Simulation summary

bare Mo(110) vs. a-SiO2 (4.1 OH/nm²), initial uptake of MoCl5 after the inhibitor 3-hexyne (100 Pa; a full layer wherever it stays), precursor supplied at 10 Pa by transition-state theory on optB88-vdW//r2SCAN+rVV10 (no better than guessing on published processes) (remark: r2SCAN+rVV10 missed its lab check on sticking probabilities; first steps on ideal surfaces, not a film's selectivity; one patch of a glass that a learned potential made; the limits are for a further step that takes 1 s or no time; the slab has a lower form; this approach missed its lab check on selectivity; uptake on Mo(110) is rough; uptake on SiO2 may be too low) => lower limit of log10 of the uptake-rate ratio Mo(110)/SiO2 at 400 °C -4.2, lower limit of log10 of the uptake-rate ratio Mo(110)/SiO2 at 550 °C -6.1, orders of magnitude by which uptake on Mo(110) is faster than on SiO2 at 400 °C, upper limit 0.3, orders of magnitude by which uptake on Mo(110) is faster than on SiO2 at 550 °C, upper limit 0.6
bare Si(001)-2×1 surface, reaction SiH2Br2(g) → SiH2Br* + Br* (dissociative adsorption; the two halves go to the two atoms of one dimer) at whichever two nearby dimer atoms give the lowest path (bare Si and bare Si), 2.36 nm² slab cell by r2SCAN+rVV10 (remark: this method missed its lab check on barriers) => ΔE‡ (from the adsorbed state) 0.04 eV, TS energy vs. separated reactants -0.54 eV, reverse reaction barrier 2.04 eV
Langmuir–Hinshelwood step SiCl* + H* → HCl* + Si* on Si-terminated NbSi2(10-12) by RPBE//rev-vdW-DF2 => transition-state energy relative to the separately adsorbed reactants 1.84 eV
defect of charge +2 consisting of holes self-trapped as a peroxide in an amorphous oxide of indium, gallium and zinc in the atomic ratio 1:1:2, on atoms within a few angstroms of one oxygen site at the valence band top, originally bonded to zinc atoms at 1.88, 1.90 and 1.91 Å by r2SCAN (remark: a learned potential made the glass; not checked against measurements, and a related check on crystals missed; one site in one model; includes a lasting rearrangement of the glass; the holes would rather be in the valence band) => (2+/0) CTL below the CBM 1.61 eV, (2+/0) CTL above the VBM -0.26 eV
4H-SiC(0001), with one H on each top Si atom, after adsorbing 3.1 HF per nm², lateral cell area of 0.98 nm² by r2SCAN+rVV10 (remark: a rebuilt layer, which a real surface needn't reach; on the hexagonally stacked one of this polytype's two terraces) => no. of broken back bonds (whole cell) 5
Cl/θ-CuAl2(110) (Al termination, 1 adatom/cell), cut with its top layer 1.35 Å above the next (Al) layer, termination variant 1, 163 Å² surface cell by r2SCAN (remark: not checked against measurements) => fraction of reflected electrons with conserved in-plane wavevector 0.87, interband reflection probability of electrons 0.22
reaction Ti(N(CH3)2)2Cl2* → Ti(N(CH3)2)2Cl* + Cl* on N/Ti-terminated TiN(100) by RPBE//rev-vdW-DF2 (remark: this method puts whole depositions too far uphill) => surface reaction energy ΔE, each adsorbate in its own cell 0.57 eV
K2Au3 (space group Immm), structure optimized with r2SCAN, axes chosen so that c > b > a by r2SCAN + Boltzmann transport with a constant relaxation time (remark: this method missed its lab check on Hall coefficients for a constant mean free path; a component's sign depends on the scattering that is assumed; so anisotropic that a polycrystal's value can lie far from the mean) => ordinary Hall coefficient for B ∥ a and ωcτ ≪ 1 at 295 K (RH < 0 for electrons) -3.64 ×10⁻¹⁰ m³/C, ordinary Hall coefficient R0 at 295 K in a weak field parallel to b (negative for electron-like carriers) -4.47 ×10⁻¹⁰ m³/C, low-field ordinary Hall coefficient RH at 295 K for B ∥ c -0.055 ×10⁻¹⁰ m³/C, direction-averaged initial slope dρ_H/dB of the ordinary Hall resistivity at 295 K (negative if electron-like) -2.72 ×10⁻¹⁰ m³/C
transition state for O diffusion into Al-terminated RuAl(100), O coverage 1.4 atoms/nm², between the most stable surface site and the most stable subsurface site up to 2.15 Å deep by rev-vdW-DF2 => perpendicular height of oxygen measured from the outermost atoms of the clean surface -0.27 Å, nearest O–Al separation 1.80 Å, nearest O–Ru separation 2.03 Å, net Bader charge of O -1.22 e
interstitial H in amorphous In-Ga-Zn oxide (In:Ga:Zn = 1:2:1), 171-atom sample no. 4, Fermi level at the conduction band minimum, against ½H2 by HISS (remark: a learned potential made the glass; not checked against measurements) => ΔEf of the most stable configuration among the sites, q = +1 -0.65 eV, lowest formation energy over sites at charge -1, considering only hydride configurations at -1 0.38 eV
[TiOCl3(H2O)2]⁻ dissolved in water, S = 0 state in a distorted octahedral environment by B3LYP-D4/C-PCM with no outer waters => bond distance d(O–H) for the H with the most positive atomic charge 0.972 Å, vibrational ZPE 144.8 kJ mol⁻¹, titanium coordination number (CN) 6
a free-standing (010) film of 5 cation layers cut from polar orthorhombic (Pca21) HfO2, polar axis c, bare by r2SCAN on r2SCAN+rVV10 geometries (remark: not checked against measurements; it may have no barrier to the lower form; only metastable) => E_surf (mean of both faces) 2.12 J/m2, excess energy over the monoclinic bulk crystal (space group P21/c) 760.0 meV per cation, size of the vacuum-level shift from one face to the other 0.06 eV